- Sr3Ti2O7 member of the Ruddlesden-Popper homologous series, unstressed I4/mmm structure: r2SCAN+rVV10 (remark: not checked against measurements) mean bond length of Sr 2.689 Å, shortest bond of Sr 2.473 Å, effective coordination number of Sr 9.8, largest displacement of Sr from its ideal site 0.02 Å, mean bond length of Ti 1.952 Å, shortest bond of Ti 1.946 Å
- perovskite SrTiO3 with 1 Sc for Ti and 1 Ta for Ti in 4 formula units, lowest arrangement found, stress-free, space group P1: r2SCAN+rVV10 (remark: not checked against measurements; its symmetry isn't settled) mean bond length of Sr 2.734 Å, shortest bond of Sr 2.554 Å, effective coordination number of Sr 10.5, largest displacement of Sr from its ideal site 0.10 Å, mean bond length of Ti 1.953 Å, shortest bond of Ti 1.889 Å
- perovskite phase of SrSnO3, stress-free Pnma structure: r2SCAN+rVV10 (remark: not checked against measurements) mean bond length of Sr 2.672 Å, shortest bond of Sr 2.509 Å, effective coordination number of Sr 8.4, largest displacement of Sr from its ideal site 0.16 Å, mean bond length of Sn 2.057 Å, shortest bond of Sn 2.056 Å
- perovskite SrTiO3 with 1 Si for Ti in 8 formula units, stress-free, space group R-3: r2SCAN+rVV10 (remark: not checked against measurements) mean bond length of Sr 2.727 Å, shortest bond of Sr 2.655 Å, effective coordination number of Sr 11.8, largest displacement of Sr from its ideal site 0.04 Å, mean bond length of Ti 1.946 Å, shortest bond of Ti 1.926 Å
- Ti-site-substituted SrTiO3 in the perovskite structure (4 Zr per 8 f.u.), one quasi-random cell, stress-free, space group Cc: r2SCAN+rVV10 (remark: not checked against measurements) mean bond length of Sr 2.720 Å, shortest bond of Sr 2.466 Å, effective coordination number of Sr 9.6, largest displacement of Sr from its ideal site 0.16 Å, mean bond length of Ti 1.951 Å, shortest bond of Ti 1.847 Å
- Ti-site-substituted SrTiO3 in the perovskite structure (1 Zr per 4 f.u.), (111)-oriented film under +2% biaxial strain, space group P1: r2SCAN+rVV10 (remark: not checked against measurements; for one orientation of the dopants) mean bond length of Sr 2.758 Å, shortest bond of Sr 2.560 Å, effective coordination number of Sr 10.5, largest displacement of Sr from its ideal site 0.14 Å, mean bond length of Zr 2.085 Å, shortest bond of Zr 2.068 Å
- perovskite phase of SrTiO3, (110) film coherently strained to SrNbO3, space group Cc: r2SCAN+rVV10 (remark: not checked against measurements) mean bond length of Sr 2.769 Å, shortest bond of Sr 2.622 Å, effective coordination number of Sr 11.2, largest displacement of Sr from its ideal site 0.16 Å, mean bond length of Ti 1.946 Å, shortest bond of Ti 1.862 Å
- perovskite phase of SrTiO3, (001) film at +2% biaxial strain, space group Ima2: r2SCAN+rVV10 (remark: not checked against measurements) mean bond length of Sr 2.751 Å, shortest bond of Sr 2.639 Å, effective coordination number of Sr 11.2, largest displacement of Sr from its ideal site 0.13 Å, mean bond length of Ti 1.942 Å, shortest bond of Ti 1.873 Å
- rocksalt SrO, stress-free, space group Fm-3m: r2SCAN+rVV10 (remark: not checked against measurements) mean bond length of Sr 2.571 Å, effective coordination number of Sr 6
- Sr3Ti2O7 in the Ruddlesden-Popper structure with lanthanum on strontium sites and scandium on titanium sites (1 La and 1 Sc in 2 formula units), relaxed to zero stress, lowest-energy configuration sampled, SG P1: r2SCAN+rVV10 (remark: not checked against measurements) mean bond length of Sr 2.703 Å, shortest bond of Sr 2.458 Å, effective coordination number of Sr 9.5, largest displacement of Sr from its ideal site 0.12 Å, mean bond length of La 2.535 Å, shortest bond of La 2.312 Å
- perovskite (SrTiO3)_8 containing 1 Ti-site Zn and 2 Sr-site La, relaxed to zero stress, lowest-energy configuration sampled, SG P1: r2SCAN+rVV10 (remark: not checked against measurements) mean bond length of Sr 2.729 Å, shortest bond of Sr 2.513 Å, effective coordination number of Sr 10.7, largest displacement of Sr from its ideal site 0.10 Å, mean bond length of La 2.643 Å, shortest bond of La 2.449 Å
- Ruddlesden-Popper Sr2TiO4, (001) film clamped to the lattice of SrMoO3, space group Fmm2: r2SCAN+rVV10 (remark: not checked against measurements) mean bond length of Sr 2.673 Å, shortest bond of Sr 2.448 Å, effective coordination number of Sr 8.4, largest displacement of Sr from its ideal site 0.04 Å, mean bond length of Ti 1.972 Å, shortest bond of Ti 1.949 Å